Computed values

crystal & symmetry & theory & remark & net moment [μB per atom] \\
\hline
Y4Ge & P21/c & DFT (r2SCAN) & the magnetic order is undecided & 0.36 \\